DFT results

Pb₄S₂SeTe (11-20) surface (R3m), 6.6 Å thick by r2SCAN meta-GGA → ionisation energy 4.75 eV
ordered Hg₀.₅Zn₀.₅S (P3m1), Ga incorporated on the Hg sublattice (Ga(Hg)), 1/9 substitution by DFT (PBEsol) (remark: doubtful) → avg. dopant–NN distance (4 neighbors) 2.324 angstrom